r2SCAN run on Ga2ZrO5 (Cmcm) finished: net magnetization = 0.00 μB/atom
r2SCAN+U run on ScFeZn₂O₅ (Pc, No. 7) finished: net magnetization = 0.00 μB/atom
r2SCAN+rVV10 run on Sb₂SiTe₅ (C2/c, No. 15) finished: net magnetization = 0.00 μB/atom
r2SCAN+rVV10 run on Ag₂LiRbCl₄ (I222, No. 23) finished: net magnetization = 0.00 μB/atom
r2SCAN+rVV10 run on PtAgSe₂ (P2/m, No. 10) finished: net magnetization = 0.00 μB/atom
r2SCAN run on Nb₃C₃Sb (Cm, No. 8) finished: net magnetization = 0.00 μB/atom
r2SCAN run on Cr₆CN₃ (R3, No. 146) finished: net magnetization = 0.00 μB/atom
r2SCAN run on Ga₃Cr₂Si (P4mm, No. 99) finished: net magnetization = 0.00 μB/atom
r2SCAN+rVV10 run on TiSiOF₆ (P1, No. 1) finished: net magnetization = 0.00 μB/atom
r2SCAN+U+rVV10 run on Zn₉CuO₁₀ (P1, No. 1) (remark: the magnetic order is undecided) finished: net magnetization = 0.05 μB/atom
r2SCAN+rVV10 run on HgGe2Bi2 (C2/m) finished: net magnetization = 0.00 μB/atom
r2SCAN+rVV10 run on IrSn₂O₆ (P2₁/c, No. 14) (remark: the magnetic order is undecided) finished: net magnetization = 0.01 μB/atom
r2SCAN+rVV10 run on Bi₃Sr₂BaLi₃ (P6₃/mcm, No. 193) finished: net magnetization = 0.00 μB/atom
r2SCAN+rVV10 run on Sc₃AsSe₆ (Cm, No. 8) finished: net magnetization = 0.00 μB/atom
r2SCAN+rVV10 run on MnCl₂ (Pnnm, No. 58) finished: net magnetization = 0.00 μB/atom
r2SCAN run on WFeBa₃N₅ (C2/c, No. 15) finished: net magnetization = 0.00 μB/atom
r2SCAN run on Al₄CON₂ (Pmn2₁, No. 31) finished: net magnetization = 0.00 μB/atom
r2SCAN run on AlCoB (P-62m, No. 189) finished: net magnetization = 0.00 μB/atom
r2SCAN+rVV10 run on IrBiYO₅ (P4/nmm, No. 129) (remark: the magnetic order is undecided) finished: net magnetization = 0.03 μB/atom
r2SCAN+rVV10 run on CaLiSi₂ (Pnma, No. 62) finished: net magnetization = 0.00 μB/atom
HSE06 run on MnGaAs₂O₈ (I-4, No. 82) (remark: the magnetic order is undecided) finished: net magnetization = 0.33 μB/atom
r2SCAN run on LiSbN₂ (R-3m, No. 166) finished: net magnetization = 0.00 μB/atom
r2SCAN+rVV10 run on Bi2SnO4 (P42/mbc) finished: net magnetization = 0.00 μB/atom
r2SCAN+U run on Ir₂NiO₅ (Pnma, No. 62) finished: net magnetization = 0.00 μB/atom